According to MACE-MPA-0 (machine-learned potential), NbAl₄HfC₆ (C2/m, No. 12) has a bulk modulus B_0 of 171 GPa.
At the rigid-ion Morse (force field) level, Zn₂Mg₂SiGeO₈ (Imm2, No. 44) shows a cell volume per atom of 9.9 Å³ per atom.
At the PBE level, a (112̄0)-oriented PbSiC₂ surface (P3m1, No. 156) (6.8 Å film) (remark: doubtful: the gap is so narrow that the bands may be crossed or inverted) shows a computed E_g of 0.10 eV.
At the r²SCAN+D3(BJ) level, a freestanding sheet of BiSbSe₃ (R3m, No. 160) (2 layers) shows a computed E_g of 0.57 eV.